orthorhombic U4B3C5 (Pmm2, #25), uniaxial strain ∥ [100]: +3.6%, transverse dimensions constant; r²SCAN; mean nearest-neighbor separation: 1.808 Å; shortest center-to-vertex distance in the C coordination polyhedron: 1.472 Å; longest center-to-vertex distance in the C coordination polyhedron: 1.576 Å
orthorhombic HfRh5 (Cmmm, #65), biaxially strained by +3% in the (100) plane, cell otherwise fixed; r²SCAN; mean nearest-neighbor separation: 2.748 Å; shortest center-to-vertex distance in the Hf coordination polyhedron: 2.776 Å; longest center-to-vertex distance in the Hf coordination polyhedron: 2.886 Å
Sc8Cd3Ag (C2/m), +3.38% shear strain between [010] and [100]; r²SCAN; mean nearest-neighbor separation: 3.051 Å; shortest center-to-vertex distance in the Sc coordination polyhedron: 3.035 Å; longest center-to-vertex distance in the Sc coordination polyhedron: 3.362 Å
V2Ir3Zn (P4/mmm), on the lattice of V2Au3Zn; r²SCAN; mean nearest-neighbor separation: 2.689 Å; mean distance between the iridium site and the 12 closest atoms: 2.831 Å
monoclinic SnPtS2Te2 (P2/m, #10), biaxially strained by +2.4% in the (001) plane, cell otherwise fixed; rev-vdW-DF2; mean nearest-neighbor separation: 2.568 Å; shortest center-to-vertex distance in the Pt coordination polyhedron: 2.418 Å; longest center-to-vertex distance in the Pt coordination polyhedron: 2.726 Å
87R-SiC, biaxially strained by +2.4% in the (11-20) plane, cell otherwise fixed; HSE06; mean nearest-neighbor separation: 1.903 Å; shortest center-to-vertex distance in the C coordination polyhedron: 1.902 Å; longest center-to-vertex distance in the C coordination polyhedron: 1.932 Å
In6S7 (P21/m), +1.6% uniaxial strain along [010], other dimensions held; r²SCAN; mean nearest-neighbor separation: 2.607 Å; shortest center-to-vertex distance in the In coordination polyhedron: 2.525 Å; longest center-to-vertex distance in the In coordination polyhedron: 3.120 Å
C6H14N2Te10 (P-1), -2.4% uniaxial strain along [100], other dimensions held; rVV10; mean nearest-neighbor separation: 1.529 Å; shortest center-to-vertex distance in the H coordination polyhedron: 1.101 Å; longest center-to-vertex distance in the H coordination polyhedron: 1.742 Å